Simulation summary

LAK on r2SCAN geometries gives GaP (F-43m) with a substitutional magnesium concentration of 1.5×10²¹ cm⁻³ (6.25% of the gallium sublattice) (periodic array of neutral dopants, at the undoped r2SCAN lattice, no spin-orbit coupling) (remark: not checked against measurements) an impurity potential seen by holes 0.29 eV from E$_V$ at a crystal momentum transfer of 0.81 Å⁻¹ (rms matrix element × V$_{cell}$) of 55 eV Å³.
LAK on r2SCAN geometries gives Be-doped AlAs (F-43m, 3.4×10²⁰ cm⁻³, 1.56% of Al sites substituted) (periodic array of neutral dopants, at the undoped r2SCAN lattice, no spin-orbit coupling) (remark: not checked against measurements) an impurity potential seen by holes 0.13 eV from E$_V$ at a crystal momentum transfer of 0.48 Å⁻¹ (rms matrix element × V$_{cell}$) of 35 eV Å³.
TASK on r2SCAN geometries gives Zn-doped AlSb (F-43m, 5.4×10²⁰ cm⁻³, 3.12% of Al sites substituted) (periodic array of neutral dopants, at the undoped r2SCAN+rVV10 lattice, no spin-orbit coupling) (remark: not checked against measurements) an impurity potential seen by holes 0.21 eV from E$_V$ at a crystal momentum transfer of 0.51 Å⁻¹ (rms matrix element × V$_{cell}$) of 71 eV Å³.
TASK on r2SCAN geometries predicts that Si-doped BP (F-43m, 6.7×10²⁰ cm⁻³, 1.56% of P sites substituted) (periodic array of neutral dopants, at the undoped r2SCAN lattice, no spin-orbit coupling) (remark: not checked against measurements) has an impurity potential seen by holes 0.33 eV from E$_V$ at a crystal momentum transfer of 0.60 Å⁻¹ (rms matrix element × V$_{cell}$) of 29 eV Å³.
LAK on r2SCAN geometries gives Si-doped GaP (F-43m, 7.7×10²⁰ cm⁻³, 3.12% of P sites substituted) (periodic array of neutral dopants, at the undoped r2SCAN lattice, no spin-orbit coupling) (remark: not checked against measurements) an impurity potential seen by holes 0.27 eV from E$_V$ at a crystal momentum transfer of 0.58 Å⁻¹ (rms matrix element × V$_{cell}$) of 100 eV Å³.
TASK on r2SCAN geometries predicts that AlSb (F-43m) with Zn on 1.56% of the Al sites (2.7×10²⁰ cm⁻³) (periodic array of neutral dopants, at the undoped r2SCAN+rVV10 lattice, no spin-orbit coupling) (remark: not checked against measurements) has an impurity potential seen by holes 0.16 eV from E$_V$ at a crystal momentum transfer of 0.44 Å⁻¹ (rms matrix element × V$_{cell}$) of 57 eV Å³.
r2SCAN predicts that cubic BN (F-43m) doped with Si on 1.56% of the N sites (1.3×10²¹ cm⁻³) (periodic array of neutral dopants, at the undoped r2SCAN lattice, site symmetry 3m, no spin-orbit coupling) (remark: not checked against measurements; another form is close in energy, and other methods may prefer it) has an impurity potential seen by holes 0.30 eV from E$_V$ at a crystal momentum transfer of 0.75 Å⁻¹ (rms matrix element × V$_{cell}$) of 15 eV Å³.
TASK on r2SCAN geometries gives cubic BN (F-43m) doped with Ge on 1.56% of the N sites (1.3×10²¹ cm⁻³) (periodic array of neutral dopants, at the undoped r2SCAN lattice, site symmetry 3m, no spin-orbit coupling) (remark: not checked against measurements; another form is close in energy, and other methods may prefer it) an impurity potential seen by holes 0.30 eV from E$_V$ at a crystal momentum transfer of 0.75 Å⁻¹ (rms matrix element × V$_{cell}$) of 16 eV Å³.
r2SCAN gives InAlP2 (P-4m2) with Cd on 6.25% of the Al sites (6.8×10²⁰ cm⁻³) (ordered alloy, periodic array of neutral dopants, at the undoped r2SCAN lattice, no spin-orbit coupling) (remark: not checked against measurements) an impurity potential seen by holes 0.19 eV from E$_V$ at a crystal momentum transfer of 0.55 Å⁻¹ (rms matrix element × V$_{cell}$) of 67 eV Å³.
r2SCAN gives C_P-doped InAlP$_2$ (P-4m2) at 1.56% site fraction, 3.4×10²⁰ C/cm³ (ordered alloy, periodic array of neutral dopants, at the undoped r2SCAN lattice, no spin-orbit coupling) (remark: not checked against measurements) an impurity potential seen by holes 0.17 eV from E$_V$ at a crystal momentum transfer of 0.48 Å⁻¹ (rms matrix element × V$_{cell}$) of 50 eV Å³.
TASK on r2SCAN geometries gives P-doped CdTe (F-43m, 4.5×10²⁰ cm⁻³, 3.12% of Te sites substituted) (periodic array of neutral dopants, at the undoped r2SCAN+rVV10 lattice, no spin-orbit coupling) (remark: not checked against measurements) an impurity potential seen by holes 0.18 eV from E$_V$ at a crystal momentum transfer of 0.48 Å⁻¹ (rms matrix element × V$_{cell}$) of 53 eV Å³.